DFT results

Crystal, Space group, Case, Theory, Remark, Result
hydroxylated m-ZrO₂(1̄11) with 4.5 × 10¹⁴ bridging OH/cm², -, "MoCl5 adsorbed on a full inhibitor layer of aniline (bound by aniline + OH* → C6H6N* + H2O; 2.3 per nm²), 1.33 nm² surface unit cell", r2SCAN+rVV10, not checked against measurements, "adsorption energy for molecular (undissociated) adsorption, negative if favorable -2.14 eV"
adsorbed BCl + adsorbed H → adsorbed HCl + adsorbed B over Cu(111), -, -, r2SCAN+rVV10//rev-vdW-DF2, not checked against measurements, reaction energy with each species adsorbed separately 2.27 eV
LaMg2Ni, Cmcm, "r2SCAN structure, axes a < c < b", LAK, -, "ballistic-limit conductance per cross-sectional area, current crossing the (001) plane 0.333 ×10¹⁵ S/m²; ballistic-limit conductance per cross-sectional area, current crossing the (100) plane 0.478 ×10¹⁵ S/m²; ballistic-limit conductance per cross-sectional area, current crossing the (010) plane 0.234 ×10¹⁵ S/m²; ballistic-limit conductance per cross-sectional area, current crossing the (110) plane 0.452 ×10¹⁵ S/m²; ballistic-limit conductance per cross-sectional area, current crossing the (101) plane 0.456 ×10¹⁵ S/m²; ballistic-limit conductance per cross-sectional area, current crossing the (011) plane 0.308 ×10¹⁵ S/m²"
(100)-(2×1) Si₀.₅Ge₀.₅ with one H on each dimer atom, -, "etch step (*Si)2(*SiH)GeH + HF(g) → (*Si)2GeHF + *SiH2 (HF breaking the Ge-Si dimer bond), reactant-state bonds at one Ge centre: r(Ge–H) = 1.54 Å, r(Ge–Si) = 2.40/2.41/2.44 Å, cell area = 1.22 nm²", RPBE//r2SCAN+rVV10, not checked against measurements; one random arrangement of the alloy, adsorption energy before reaction (negative if bound) 0.04 eV; reaction energy relative to the separated reactants -0.04 eV
Σ51 (117)[1-10] symmetric tilt grain boundary in rock-salt ZrN, -, -, r²SCAN, not checked against measurements, "W_sep (to plain, relaxed crystal faces) 1.53 J/m2; ideal work of cleavage of the bulk crystal on the GB planes 3.80 J/m2"
wurtzite-structure AlN containing 16.7 at.% boron and 16.7 at.% gadolinium relative to total cations, -, "fully relaxed, single Al₃₂B₈Gd₈N₄₈ SQS", r2SCAN+rVV10, -, effective number of nearest neighbors of Al 3.9; average length of bonds to Al 1.898 Å; effective number of nearest neighbors of B 3.0; average length of bonds to B 1.515 Å; effective number of nearest neighbors of Gd 4.3; average length of bonds to Gd 2.272 Å
adsorbed AlI on Al-terminated Al₃Ta(110), -, -, rev-vdW-DF2, "this method missed its lab check; the surface itself rearranges; some starts fell apart, so it may be short-lived", "adsorption energy ΔE_ads (exothermic negative) -1.70 eV; formation energy, ΔE_form, using solid Al, HI gas and H₂ gas as references -1.20 eV"
amorphous SiO₂ film surface with an areal OH density of 4.1/nm², -, "reaction O-H* + MoCl5 → O-MoCl4* + HCl at a full inhibitor layer of (tert-butyl)(dimethylamino)dimethylsilane (bound by SiMe2(tBu)(NMe2) + H* → SiC6H15* + C2H7N; 2.1 per nm²), surface cell area 1.45 nm², p = 10 Pa", transition-state theory on HSE06-D3(BJ)//r2SCAN+rVV10, not checked against measurements; one patch of a glass that a learned potential made; the slab has a lower form; with estimated vibrations, "lg(r_net / s⁻¹) per site, competing pathways excluded, T = 250 °C -7.0; lg(r_net / s⁻¹) per site, competing pathways excluded, T = 400 °C -5.8; lg(r_net / s⁻¹) per site, competing pathways excluded, T = 550 °C -4.9"
ordered Hf₀.₅Zr₀.₅O₂, Pc, "V_O-C_O pair, polar orthorhombic phase, Hf and Zr in alternate (001) planes, charge -1, spin 1/2, on the O site with 1 Hf and 2 Zr at a mean 2.11 Å and the O site with 2 Hf and 2 Zr at a mean 2.19 Å, about C1 symmetry", r2SCAN on HSE06 geometries, this charge is never the stable one, N↑ − N↓ summed over all C atoms 0.06 electrons; N↑ − N↓ summed over all Hf atoms 0.18 electrons; N↑ − N↓ summed over all O atoms 0.28 electrons; N↑ − N↓ summed over all Zr atoms 0.48 electrons
Cl substituting for Co at the coincidence interface of Si-terminated CoSi2(111) with bcc Ta(110), -, "one solute atom per 1.22 nm², matched at 5:8 surface cells, rotated by 24.7°, Ta strained by 0.5% and -1.5%", GGA-PBEsol, "the same calculation in r2SCAN missed its lab check; an idealized interface, with no sites tried inside the Ta; the conductor would break within itself first", "ΔW_sep per solute atom (Rice-Wang), solute on the Ta fracture surface, negative for embrittlement -3.96 eV"
HfO2, Pca21, Y on Hf's site, r2SCAN with HSE06 band edges + a polaron self-interaction correction, a charge may not be stable; such peaks were too low in GaN; this method missed its lab check on levels, peak emission energy E_em for electron capture at charge 0 (if radiative) 4.17 eV
gas-phase ion-pair formation e⁻ + HfCl3(dmp) → HfCl3⁻ + dmp⁺ (rearranged) + e⁻, -, dmp: 3-dimethylaminopropyl, r2SCAN-D4//ωB97X-D3(BJ), not checked against measurements, thermochemical reaction threshold ΔE(0 K) 7.90 eV
4H-silicon carbide, -, "Co_Si center, 4H polytype, charge -2, spin 3/2, on the hexagonal site of Si, about C3v symmetry, nucleus: Co with 4 C at 2.02 to 2.03 Å, part of the defect and with the most spin", HSE06, "transition-metal guests' couplings missed their lab check; the orbital term is left out, and may be large", ⁵⁹Co principal hyperfine coupling constant (smallest in magnitude) -82.2 MHz; ⁵⁹Co HFC principal value A_ii of intermediate magnitude -82.2 MHz; ⁵⁹Co A-tensor principal component (largest in magnitude) -87.0 MHz; core-polarization contribution to the isotropic hyperfine coupling of ⁵⁹Co -197 MHz
rutile titanium dioxide, -, Sr_Ti center, r²SCAN, -, "r_min(Sr–O), charge state q = 0 2.21 Å; displacement of Sr from the lattice site in charge state 0 0.53 Å; r_min(Sr–O), charge state q = -1 2.25 Å; displacement of Sr from the lattice site in charge state -1 0.39 Å; r_min(Sr–O), charge state q = -2 2.25 Å; displacement of Sr from the lattice site in charge state -2 0.25 Å"
"a-InGaZnO₄ (low density, 5.24 g/cc)", -, "O atom (bonded to 2 In and 1 Ga; 3.23 Å from the defect) at an O vacancy (charge 0; the missing O was bonded to 1 In and 2 Zn; nearest metals Zn at 1.6 Å, In at 1.8 Å, Zn at 2.1 Å, Zn at 3.8 Å and In at 4.0 Å)", r²SCAN, not checked against measurements; a learned potential made the glass; with the core hole its sign may differ, initial-state contribution to the O 1s binding energy shift from the average over O atoms in the defect-free film 0.21 eV; initial-state O 1s core-level binding energy shift relative to the same atom in the defect-free structure 0.35 eV
MnP-type NiSi(010) with one adsorbed Ta atom per cell, -, 114 Å² surface cell, LAK + Boltzmann transport, the same calculation in r2SCAN missed its lab check on pure metals, "diffusivity of surface scattering, 1 - p (0 if perfectly specular) 0.917; current-direction-averaged slope of film resistivity versus inverse thickness per surface, thick-film limit 19.94 μΩ cm nm; thickness-normalized surface resistivity contribution, Δρ·t per surface, thick film, [100] current direction 15.25 μΩ cm nm; thickness-normalized surface resistivity contribution, Δρ·t per surface, thick film, [001] current direction 24.62 μΩ cm nm; non-specular (diffuse) scattering cross section per defect 58.9 Å²; ρt (defective) − ρt (clean), scaled to an areal defect density of 1 nm⁻² 12.80 μΩ cm nm"